[r2SCAN+rVV10] one CO molecule on free-standing monolayer h-BN with a triangular nine-atom hole (six B and three N) whose 9 rim atoms each carry one H, TS geometry for crossing the membrane (remark: within the noise): 4th highest harmonic wavenumber of the guest species (membrane atoms fixed) = 93 1/cm, 5th highest harmonic wavenumber of the guest species (membrane atoms fixed) = 72 1/cm, imaginary vibrational frequency along the pathway with the membrane atoms frozen = 27 1/cm